PBEsol gives the (110) facet of LaPtAuGa<sub>2</sub> (P4/nmm) (slab thickness = 4.4 Å) a surface energy of 1.2 J/m2.
PBEsol predicts that GaB<sub>4</sub>AsP<sub>3</sub>Sb (P1) has a formation energy per atom of -0.1 eV/atom.